When Ba4Zn in #139 is calculated with DFT-r2SCAN, the mass per unit volume is 3.89 g/cc, the energy of cohesion is 2.01 eV per atom and the DOS(E_F) is 0.97 per eV per atom. We ran DFT-r2SCAN on a (011)-oriented Ba4Fe4O11 surface in #1 (remark: may be polar) and found that its surface energy is 0.9 J/m². We ran DFT-r2SCAN on hexagonal InGaO3 and found that its mass per unit volume is 6.71 g/cc, its energy above the convex hull of competing phases is -2 meV atom⁻¹ and its energy of cohesion is 4.72 eV per atom. When a (110)-oriented Sr2CaTi3O9 surface in #123 (atoms: as cut, against: GaAs) is calculated with band alignment (HSE06, as a correction to r2SCAN+rVV10), the HSE06 conduction band offset relative to GaAs is -1.71 eV, the HSE06 VBO for holes coming from GaAs is 3.64 eV and the minimum band offset relative to GaAs (HSE06) is -1.71 eV.